DFT results

Compound	Space group	System	Theory	Result
Mo2ReS3Se3	Cm	-	LDA	N(E) within ~0.2 eV of EF 0.451 states/eV per atom
Cu6BiSn	P-6m2	-	r²SCAN	N(E) within ~0.2 eV of EF 0.267 states/eV per atom
Ni2Ag2In5Bi	P3m1	+3% biaxial strain in the (0001) plane	r²SCAN+rVV10	N(E) within ~0.2 eV of EF 0.395 states/eV per atom; energy relative to the unstrained structure 12.29 meV/atom; average in-plane stress (tensile positive) 3.157 GPa
WIr5Pd2	Fmmm	-	PBEsol	N(E) within ~0.2 eV of EF 0.882 states/eV per atom
LaCdIn2Al4	P4/mmm	-	MS2	N(E) within ~0.2 eV of EF 0.338 states/eV per atom
AlGa	R-3m	-0.5% (0001) biaxial strain	AM05	N(E) within ~0.2 eV of EF 0.395 states/eV per atom; average vF 14.18 10⁵ m/s
Zr4Ru2NiGa	R-3m	-	LDA	N(E) within ~0.2 eV of EF 0.802 states/eV per atom
Nb3MoN3	Immm	-	PBEsol	N(E) within ~0.2 eV of EF 0.329 states/eV per atom